Within PBEsol, a Zn2Ni2NbTi(11-20) slab [P-3m1, No. 164] (thickness t = 8.5 Å) is found to have a work function of 4.82 eV.

Within PBEsol, a NbHf2C3(10-10) slab [P-3m1, No. 164] (thickness t = 5.6 Å) is found to have a work function of 3.66 eV.

Within vdW-DF-C09, a Sn2CuBa(001) slab [Cmcm, No. 63] (thickness t = 6.9 Å) is found to have a work function of 3.57 eV.

a Ru4GeSi3(110) slab [P4/mmm, No. 123] (thickness t = 10.4 Å) was studied in PBEsol, where its work function equals 4.94 eV.

Within PBEsol, a CuAuYMg(110) slab [F-43m, No. 216] (thickness t = 4.7 Å) is found to have a work function of 3.31 eV.

an Ir2Hf2La(100) slab [I4/mmm, No. 139] (thickness t = 8.9 Å) was studied in mTASK, where its work function equals 2.86 eV.

Within HSE06, a GaCuSrSi2(100) slab [I-4m2, No. 119] (thickness t = 8.5 Å) is found to have a work function of 3.57 eV.

A (100) film of Co4CaAs2 (slab thickness of about 14 Å, indexed in the ordered cell, As atoms nearest the surface replaced with P) was studied in r2SCAN (remark: doubtful), where its work function equals 4.56 eV.